Compound, Symmetry, Method, Result, measured
InVO4 (indium orthovanadate), "Cmcm, #63", DFT-HSE06, calculated least direct gap 4.70 eV, -
Cu2MgTe2, "R-3m, #166", DFT-HSE06, calculated least direct gap 1.61 eV; calculated band gap with spin-orbit coupling 1.40 eV, -
chalcopyrite zinc silicon diphosphide, "I-42d, #122", DFT-HSE06, calculated least direct gap 2.00 eV; density 3.38 g/cm³; energy above competing phases -146 meV/atom, "smallest direct gap = 2.98 eV (chalcopyrite, A transition, pseudodirect material), density = 3.39 g/cm³ (X-ray)"
La2O3, Pbcn, DFT-HSE06, calculated least direct gap 5.41 eV, "La2O3 (C-form, Ia-3): optical gap = 5.6 eV (film, onset of strong absorption, UV absorption edge)"
Cs2YBiS4, P2/c, DFT-HSE06, calculated least direct gap 3.38 eV; calculated band gap with spin-orbit coupling 2.36 eV, -
CdMg23N16, "P1, #1", r²SCANh, calculated least direct gap 2.59 eV; density 3.02 g/cm³, -
Ca2GaAlO5, Ima2, DFT-HSE06, calculated least direct gap 4.56 eV; density 4.02 g/cm³; energy above competing phases 29 meV/atom, -
Be2InLiTe4, "I-42m, #121", DFT-HSE06, calculated least direct gap 2.69 eV; calculated band gap with spin-orbit coupling 1.77 eV, -
SSe2Y2, "Pnma, #62", DFT-HSE06, calculated least direct gap 1.28 eV; calculated band gap with spin-orbit coupling 1.17 eV, -
spinel Al2HgS4, -, DFT-HSE06, calculated least direct gap 2.37 eV; calculated band gap with spin-orbit coupling 2.34 eV, -
Ca3SiO5 (C3S), "P4/nmm, #129", DFT-HSE06, calculated least direct gap 5.39 eV, -
Al4CsCuGe4S12Zn, "I-4, #82", DFT-HSE06, calculated least direct gap 2.92 eV; calculated band gap with spin-orbit coupling 2.87 eV, -